First-principles data

At the LDA level, orthorhombic Sn2Co2Cu (space group No. 51) shows a near-Fermi-level density of states (DOS, window half-width ≈ 0.2 eV) of 0.798 states/eV per atom and a maximum local spin moment of 0.001 Bohr magnetons.

At the r2SCAN+rVV10 level, CeNiCd (space group P-62m) shows a near-Fermi-level density of states (DOS, window half-width ≈ 0.2 eV) of 1.368 states/eV per atom.

At the PBEsol level, hexagonal V3CrC2N2 (space group No. 187) shows a near-Fermi-level density of states (DOS, window half-width ≈ 0.2 eV) of 0.709 states/eV per atom, a degree of spin polarisation around EF of -7.66 % and a maximum local spin moment of 0.255 Bohr magnetons.

At the WC level, 1T-PdSe2 (space group P-3m1) (-1% uniaxial strain along [1-100]) shows a near-Fermi-level density of states (DOS, window half-width ≈ 0.2 eV) of 0.421 states/eV per atom, an average Fermi velocity of 5.781 10⁵ m/s, an energy difference ΔE with respect to the unstrained lattice of 0.560 meV/atom and a stress along the uniaxial loading direction (positive for tension) of -0.874 GPa.

According to SG4, orthorhombic SnInLaCa (space group No. 38) has a near-Fermi-level density of states (DOS, window half-width ≈ 0.2 eV) of 0.634 states/eV per atom and an average Fermi velocity of 3.038 10⁵ m/s.

According to TM, hexagonal PdHfSb (space group No. 189) has a near-Fermi-level density of states (DOS, window half-width ≈ 0.2 eV) of 0.744 states/eV per atom.

According to PBEsol, tetragonal Pb2NiCoCa (space group No. 131) has a near-Fermi-level density of states (DOS, window half-width ≈ 0.2 eV) of 0.660 states/eV per atom, a degree of spin polarisation around EF of -4.40 % and a maximum local spin moment of 0.961 Bohr magnetons.

According to r2SCAN, monoclinic Sn4CuAg4Au (space group No. 6) (-1% isotropic strain within the (001) plane) (remark: doubtful) has a near-Fermi-level density of states (DOS, window half-width ≈ 0.2 eV) of 0.307 states/eV per atom.

At the PBEsol level, tetragonal Al2ZnCu3 (space group No. 123) shows a near-Fermi-level density of states (DOS, window half-width ≈ 0.2 eV) of 0.217 states/eV per atom and a relative energy E_rel (reference: Immm structure) of 4.06 meV/atom.

At the r2SCAN+SOC level, rhombohedral Cu2Pt3 (space group No. 166) shows a near-Fermi-level density of states (DOS, window half-width ≈ 0.2 eV) of 0.824 states/eV per atom.

At the r2SCAN level, monoclinic Cu5CoPt4 (space group No. 12) shows a near-Fermi-level density of states (DOS, window half-width ≈ 0.2 eV) of 0.517 states/eV per atom, a degree of spin polarisation around EF of -25.82 % and a maximum local spin moment of 2.184 Bohr magnetons.

At the r2SCAN level, monoclinic TlPtSe (space group No. 12) shows a near-Fermi-level density of states (DOS, window half-width ≈ 0.2 eV) of 0.130 states/eV per atom.

At the HSEsol level, anti-CdI2-type Ta2C shows a near-Fermi-level density of states (DOS, window half-width ≈ 0.2 eV) of 0.206 states/eV per atom and an average Fermi velocity of 5.062 10⁵ m/s.

At the r2SCAN-L level, Y2Sc2O (space group P4/mmm) (at 8 GPa) shows a near-Fermi-level density of states (DOS, window half-width ≈ 0.2 eV) of 1.020 states/eV per atom.

According to LDA, orthorhombic NbTaZr2Ge2 (space group No. 71) (+2.4% isotropic strain within the (001) plane) (remark: doubtful: the average over energy may be far from the value at the Fermi level itself, and can even change the other way) has a near-Fermi-level density of states (DOS, window half-width ≈ 0.2 eV) of 0.528 states/eV per atom.

According to PBEsol, tetragonal Pt4TaLa2Si3 (space group No. 115) has a near-Fermi-level density of states (DOS, window half-width ≈ 0.2 eV) of 0.606 states/eV per atom, a VRH shear modulus G of 51.18 GPa, a Young's modulus E in the Hill approximation of 138.8 GPa, a C11 of 240.0 GPa, a C12 of 91.27 GPa and a C13 of 143.5 GPa.

According to HSE06+D3(BJ), hexagonal W2N3 (space group No. 194) (P = 3 GPa) has a near-Fermi-level density of states (DOS, window half-width ≈ 0.2 eV) of 0.268 states/eV per atom.

At the HSE06 level, orthorhombic MoCr4Ti2Ta (space group No. 47) shows a near-Fermi-level density of states (DOS, window half-width ≈ 0.2 eV) of 0.744 states/eV per atom.

According to PBEsol, tetragonal Nb7Ge (space group No. 139) (+1.5% axial strain in the [110] direction) has a near-Fermi-level density of states (DOS, window half-width ≈ 0.2 eV) of 1.091 states/eV per atom, an energy difference ΔE with respect to the unstrained lattice of 1.399 meV/atom and a stress along the uniaxial loading direction (positive for tension) of 1.794 GPa.

According to r2SCAN+rVV10, PtAl (space group R-3m) has a near-Fermi-level density of states (DOS, window half-width ≈ 0.2 eV) of 0.338 states/eV per atom and an average Fermi velocity of 8.891 10⁵ m/s.

At the PBEsol level, trigonal Zr3TiC2In2 (space group No. 156) shows a near-Fermi-level density of states (DOS, window half-width ≈ 0.2 eV) of 0.291 states/eV per atom, a VRH shear modulus G of 91.58 GPa, a Young's modulus E in the Hill approximation of 222.3 GPa, a C11 of 270.7 GPa, a C12 of 66.51 GPa and a C13 of 64.20 GPa.

At the BEEF-vdW level, tetragonal Fe2UGe2 (space group No. 139) shows a near-Fermi-level density of states (DOS, window half-width ≈ 0.2 eV) of 0.972 states/eV per atom, a degree of spin polarisation around EF of 38.24 % and a maximum local spin moment of 2.160 Bohr magnetons.

According to PBEsol, orthorhombic InTi2Hf2 (space group No. 47) (+1% isotropic strain within the (001) plane) has a near-Fermi-level density of states (DOS, window half-width ≈ 0.2 eV) of 1.105 states/eV per atom and an avg. in-plane stress (+ = tension) of 1.500 GPa.

According to r2SCAN, Hf3Zr3PtSb2 (space group P-62m) (+2% biaxial strain in the (0001) plane) has a near-Fermi-level density of states (DOS, window half-width ≈ 0.2 eV) of 0.492 states/eV per atom and an avg. in-plane stress (+ = tension) of 4.594 GPa.

According to vdW-DF-cx, monoclinic Cu2PdF5 (space group No. 12) (same cell size and shape as PdAg2F5) (remark: doubtful: the average over energy may be far from the value at the Fermi level itself, and can even change the other way) has a near-Fermi-level density of states (DOS, window half-width ≈ 0.2 eV) of 0.465 states/eV per atom.

According to r2SCAN, rhombohedral TaInCr2O6 (space group No. 146) has a near-Fermi-level density of states (DOS, window half-width ≈ 0.2 eV) of 0.326 states/eV per atom and a degree of spin polarisation around EF of 90.74 %.

According to r2SCAN, rhombohedral BiHf2As (space group No. 166) has a near-Fermi-level density of states (DOS, window half-width ≈ 0.2 eV) of 0.397 states/eV per atom and an average Fermi velocity of 4.344 10⁵ m/s.

According to PBEsol, In3BSb4 (space group R-3m) (at 6 GPa) has a near-Fermi-level density of states (DOS, window half-width ≈ 0.2 eV) of 0.489 states/eV per atom.

According to HSE06, orthorhombic Hf4C3Se (space group No. 65) has a near-Fermi-level density of states (DOS, window half-width ≈ 0.2 eV) of 0.182 states/eV per atom.

According to r2SCAN+rVV10, orthorhombic Zn4Au5Pd (space group No. 65) (same cell size and shape as PdAu5Cu4) has a near-Fermi-level density of states (DOS, window half-width ≈ 0.2 eV) of 0.271 states/eV per atom.

At the PBEsol level, trigonal HgGe3C2 (space group No. 156) (same cell size and shape as PbGe3C2) (remark: doubtful) shows a near-Fermi-level density of states (DOS, window half-width ≈ 0.2 eV) of 0.390 states/eV per atom.

At the r2SCAN-L level, tetragonal AlZn5Ag2 (space group No. 139) (initially I4mm) shows a near-Fermi-level density of states (DOS, window half-width ≈ 0.2 eV) of 0.312 states/eV per atom.